First-principles data

compound  space group  functional  computed band gap [eV]
O4 Se1 Tl2  Pnma, orthorhombic  HSE  4.47